Computed values

Task: estimate the r2SCAN meta-GGA result for a regular Si-Si bond + H near the SiO<sub>2</sub>/Si(001) interface (model 3) (1.6 Å into the Si from interface 1) (remark: one site in one model; the passivant doesn't stay bonded at the defect; the defect moves or rebonds away from this site; this method missed its lab check).
Answer: silicon-hydrogen bond length, charge state 0 1.460 Å, silicon–hydrogen harmonic stretching wavenumber, charge state 0 2340 cm-1, Si-H stretching-mode wavenumber including anharmonicity, charge state 0 2278 cm-1, harmonic ω(Si-D) at charge state 0 1683 cm-1 and anharmonic ν(Si-D), q = 0 1651 cm-1